Computed values

When gaseous Hf(NMe2)2(OiPr) (name: bis(dimethylamido)(isopropoxo)hafnium) is calculated with ωB97M-V//ωB97X-D3(BJ), the Hf 5d share of the orbital emptied by vertical ionization is 58 %, the Hf 6s share of the orbital emptied by vertical ionization is 36 % and the root-mean-square radius of the orbital emptied by vertical ionization is 1.8 Å.